Computed values

r2SCAN predicts that Sc2ZrRu5B2 (space group P4/mbm) has an average Sc Bader charge of 1.60 e, an average Zr Bader charge of 1.39 e, an average Ru Bader charge of -0.80 e and an average B Bader charge of -0.29 e.

r2SCAN predicts that tetragonal Mo2TaHf (space group P4/mmm) has an average Hf Bader charge of 1.07 e, an average Ta Bader charge of 0.52 e and an average Mo Bader charge of -0.80 e.